beta-Si3N4 (0001) with 6.0 OH and 6.0 NH groups per nm², reaction OH* + Hacac → acac* + H2O (Hacac = acetylacetone (enol)), 1.50 nm² supercell, gas pressure 10 Pa by transition-state theory on HSE06-D3(BJ)//r2SCAN+rVV10 (remark: r2SCAN+rVV10 missed its lab check on sticking probabilities; the slab has a lower form) => k_B T² d ln k/dT for the reaction from the adsorbed state at 250 °C 2.11 eV, log10 of the surface reaction rate constant relative to the adsorbed state, k in s⁻¹, T = 250 °C -8.7, log10 of the rate constant of the reverse reaction in s⁻¹ at 250 °C -3.8, log10 of the reaction probability per surface collision at 250 °C -19.5
clean Cu(111) surface, reaction [C4H9S]* + Ta(NMe2)5 → NMe2* + [C4H9S]Ta(NMe2)4 (Ta(NMe2)5 = pentakis(dimethylamido)tantalum) at a full inhibitor layer of butanethiol (bound by BuSH → C4H9S* + ½ H2; 6.1 per nm²), less one molecule per cell,, 1.48 nm² supercell, gas pressure 10 Pa by transition-state theory on r2SCAN+rVV10 (remark: not checked against measurements; a surface atom is drawn up, over an unknown barrier; an inhibitor lifts off the surface, over an unknown barrier; from a constrained structure, not a true saddle; includes a rearrangement of the surface; the top may be a constrained point on the way into the layer; with estimated vibrations) => k_B T² d ln k/dT for the reaction from the adsorbed state at 250 °C 3.03 eV, log10 of the forward prefactor in s⁻¹ at 250 °C, with the adsorbed state as the initial state 14.1, log10 of the surface reaction rate constant relative to the adsorbed state, k in s⁻¹, T = 250 °C -15.1, log10 of the reaction probability per surface collision at 250 °C -30.0
bare Ru(0001), reaction AlMe2(OiPr) → AlMe(OiPr)* + Me* (AlMe2(OiPr) = isopropoxodimethylaluminium) at a full inhibitor layer of bis(dimethylamino)dimethylsilane (bound by SiMe2(NMe2)2 → SiC6H17N2* + ½ H2; 1.9 per nm²), 1.57 nm² cell, gas at 10 Pa by transition-state theory on optB88-vdW//r2SCAN+rVV10 (remark: not checked against measurements; from a constrained structure, not a true saddle; the inhibitors move aside, over an unknown barrier; the top may be a constrained point on the way into the layer; with estimated vibrations) => k_B T² d ln k/dT for the reaction from the adsorbed state at 250 °C 0.83 eV, log10 of the surface reaction rate constant relative to the adsorbed state, k in s⁻¹, T = 250 °C 5.1, log10 of the rate constant of the reverse reaction in s⁻¹ at 250 °C 8.3, log10 of the gross forward rate per site in s⁻¹ at 250 °C, not corrected for the reverse reaction 2.0
TiN(111) with NH adsorbed at full coverage in the would-be N positions of the next layer, reaction N-H* + MoCl5 → N-MoCl4* + HCl, 0.93 nm² supercell, gas pressure 10 Pa by transition-state theory on rev-vdW-DF2//r2SCAN+rVV10 (remark: this method missed its lab check on sticking probabilities; a lower path may exist; crowded by its periodic images; the adsorbed molecule is an ion) => k_B T² d ln k/dT for the reaction from the adsorbed state at 250 °C 1.47 eV, log10 of the surface reaction rate constant relative to the adsorbed state, k in s⁻¹, T = 250 °C -2.3
clean W(110) surface, reaction HfCp(NMe2)3 → C11H22HfN3* + H* (by C-H scission; HfCp(NMe2)3 = (cyclopentadienyl)tris(dimethylamido)hafnium) at a full inhibitor layer of acetic acid (bound by AcOH → C2H3O2* + ½ H2; 7.4 per nm²), less one molecule per cell,, 1.48 nm² supercell, gas pressure 10 Pa by transition-state theory on r2SCAN+rVV10 (remark: not checked against measurements; with estimated vibrations) => k_B T² d ln k/dT for the reaction from the adsorbed state at 250 °C 2.25 eV, log10 of the forward prefactor in s⁻¹ at 250 °C, with the adsorbed state as the initial state 8.2, log10 of the surface reaction rate constant relative to the adsorbed state, k in s⁻¹, T = 250 °C -13.4, log10 of the reaction probability per surface collision at 250 °C -28.7
OH-terminated amorphous Al2O3 (7.2 OH nm⁻²), reaction OH* + PhPO3H2 → C6H6O3P* + H2O (PhPO3H2 = phenylphosphonic acid), 1.11 nm² supercell, gas pressure 10 Pa by transition-state theory on HSE06-D3(BJ)//r2SCAN+rVV10 (remark: r2SCAN+rVV10 missed its lab check on sticking probabilities; includes a surface proton's move; one patch of a glass that a learned potential made; the slab has a lower form; with estimated vibrations) => k_B T² d ln k/dT for the reaction from the adsorbed state at 250 °C 0.60 eV, log10 of the surface reaction rate constant relative to the adsorbed state, k in s⁻¹, T = 250 °C 8.5
OH-terminated amorphous HfO2 (6.7 OH nm⁻²), reaction C6H5S* + H2O → PhSH + OH* at a full inhibitor layer of benzenethiol (bound by PhSH + OH* → C6H5S* + H2O; 4.2 per nm²), 1.19 nm² supercell, gas pressure 10 Pa by transition-state theory on optB88-vdW//r2SCAN+rVV10 (remark: r2SCAN+rVV10 missed its lab check on layers' densities and losses; a higher saddle may lie on the way; an unconfirmed saddle; one patch of a glass that a learned potential made; the top comes before the co-reactant splits; with estimated vibrations) => k_B T² d ln k/dT for the reaction from the adsorbed state at 250 °C 1.34 eV, log10 of the surface reaction rate constant relative to the adsorbed state, k in s⁻¹, T = 250 °C 2.3, log10 of the rate constant of the reverse reaction in s⁻¹ at 250 °C 3.1, log10 of the reaction probability per surface collision at 250 °C -5.1
OH-terminated amorphous SiO2 (4.1 OH nm⁻²), reaction [CH3O3S]* + MoCl5 → Cl* + [CH3O3S]MoCl4 at a full inhibitor layer of methanesulfonic acid (bound by MeSO3H + OH* → CH3SO3* + H2O; 3.4 per nm²), 1.45 nm² supercell, gas pressure 10 Pa by transition-state theory on HSE06-D3(BJ)//r2SCAN+rVV10 (remark: not checked against measurements; a structure isn't fully relaxed; from a constrained structure, not a true saddle; one patch of a glass that a learned potential made; the slab has a lower form; with estimated vibrations) => k_B T² d ln k/dT for the reaction from the adsorbed state at 400 °C 1.28 eV, log10 of the surface reaction rate constant relative to the adsorbed state, k in s⁻¹, T = 400 °C 3.6, log10 of the rate constant of the reverse reaction in s⁻¹ at 400 °C 6.0, log10 of the reaction probability per surface collision at 400 °C -8.3
amorphous MoO3 with an OH density of 4.1 nm⁻², as a model of native Mo oxide, reaction O-H* + Ru(tmm)(CO)3 → O-Ru(CO)3(tmm·H)* (Ru(tmm)(CO)3 = tricarbonyl(trimethylenemethane)ruthenium) at a full inhibitor layer of (dimethylamino)trimethylsilane (bound by SiMe3(NMe2) + H* → SiC3H9* + C2H7N; 2.7 per nm²), 1.46 nm² supercell, gas pressure 10 Pa by transition-state theory on r2SCAN+rVV10 (remark: not checked against measurements; a higher saddle may lie on the way; a surface atom is drawn up, over an unknown barrier; an unconfirmed saddle; one patch of a glass that a learned potential made; with estimated vibrations) => k_B T² d ln k/dT for the reaction from the adsorbed state at 250 °C 1.45 eV, log10 of the forward prefactor in s⁻¹ at 250 °C, with the adsorbed state as the initial state 13.2, log10 of the surface reaction rate constant relative to the adsorbed state, k in s⁻¹, T = 250 °C -0.8, log10 of the rate constant of the reverse reaction in s⁻¹ at 250 °C 2.8, log10 of the gross forward rate per site in s⁻¹ at 250 °C, not corrected for the reverse reaction -10.4
bare Mo(110), reaction MoCl5 → MoCl5* (between the inhibitors) at a full inhibitor layer of butanal (bound by butanal → C4H7O* + ½ H2; 5.9 per nm²), 1.54 nm² cell, gas at 10 Pa by transition-state theory on r2SCAN+rVV10 (remark: not checked against measurements; each molecule is taken to wait as the bound ion; from a constrained structure, not a true saddle; the adsorbed precursor is ionized, so this holds only at about one per cell; the inhibitors move aside, over an unknown barrier; the top may be a constrained point on the way into the layer; with estimated vibrations) => k_B T² d ln k/dT for the reaction from the adsorbed state at 400 °C 1.11 eV, log10 of the forward prefactor in s⁻¹ at 400 °C, with the adsorbed state as the initial state 12.2, log10 of the surface reaction rate constant relative to the adsorbed state, k in s⁻¹, T = 400 °C 3.9, log10 of the gross forward rate per site in s⁻¹ at 400 °C, not corrected for the reverse reaction 2.6
Cu2O(100) with 5.6 bridging OH per nm² (a model of copper's native oxide), reaction Ru(EtCp)2 → C14H17Ru* + H* (by C-H scission, and then H2O leaves to the gas; Ru(EtCp)2 = bis(ethylcyclopentadienyl)ruthenium) at a full inhibitor layer of (dimethylamino)trimethylsilane (bound by SiMe3(NMe2) + H* → SiC3H9* + C2H7N; 2.8 per nm²), less one molecule per cell,, 1.43 nm² cell, gas at 10 Pa by transition-state theory on rev-vdW-DF2//r2SCAN+rVV10 (remark: not checked against measurements; from a constrained structure, not a true saddle; the highest top is that of the by-product's leaving; the true top may be higher; with estimated vibrations) => k_B T² d ln k/dT for the reaction from the adsorbed state at 250 °C 1.66 eV, log10 of the surface reaction rate constant relative to the adsorbed state, k in s⁻¹, T = 250 °C -3.0, log10 of the reaction probability per surface collision at 250 °C -15.4
H/Si(100)-(2×1) at one H per dimer atom, reaction Ru(C6H6)(chd) → Ru(C6H6)* + chd (Ru(C6H6)(chd) = (benzene)(1,3-cyclohexadiene)ruthenium), 1.18 nm² supercell, gas pressure 10 Pa by transition-state theory on optB88-vdW//r2SCAN+rVV10 (remark: r2SCAN+rVV10 missed its lab check on sticking probabilities; a lower path may exist; from a constrained structure, not a true saddle; the products lie above the transition state; with estimated vibrations) => k_B T² d ln k/dT for the reaction from the adsorbed state at 250 °C 1.49 eV, log10 of the surface reaction rate constant relative to the adsorbed state, k in s⁻¹, T = 250 °C -1.7, log10 of the reaction probability per surface collision at 250 °C -12.8